Calculated properties

DFT (PBEsol) run on Ag1 Na2 O2 Rb1 in Pnnm finished: low-frequency dielectric constant = 9.5
DFT (r2SCAN) run on Lu1 O7 Si2 Y1 in C2 finished: low-frequency dielectric constant = 8.6
DFT (PBEsol) run on Br1 O2 Pb1 Sb1 in Cmcm finished: low-frequency dielectric constant = 26.3
DFT (PBEsol) run on Ag2 Be1 Br2 I2 in Fmm2 finished: low-frequency dielectric constant = 6.4
r²SCAN+D3(BJ) run on Ba1 Mg2 O3 in Immm, at a pressure of 12 GPa finished: low-frequency dielectric constant = 11.7
DFT (r2SCAN) run on Ge2 O6 Zr1 in P-31m, strained +6.75% in shear between [11-20] and [0001] finished: low-frequency dielectric constant = 25.1
DFT (PBEsol) run on ordered ZnSe0.5S0.25Te0.25 in Cm (remark: doubtful) finished: low-frequency dielectric constant = 10.4
DFT (r2SCAN) run on Ba1 O6 Pt1 Se1 in P312, using the BaPtTeO6 cell parameters finished: low-frequency dielectric constant = 11.6